With r2SCAN, we obtain for orthorhombic gold tin antimonide Au2SnSb [Pmmm] an atomic volume of 23.1 Å³/atom.